DFT results

Crystal; Symmetry; Functional; Remark; Enthalpy of formation [eV per atom]
Hf2Ti2NbC2N3; Imm2; r²SCAN+rVV10; doubtful: it includes the strain energy of another functional's geometry; -1.58